According to optPBE-vdW, MgCdSTe (P3m1) (+1% uniaxial strain along [0001]) has a V/N of 30.1 Å³ per atom.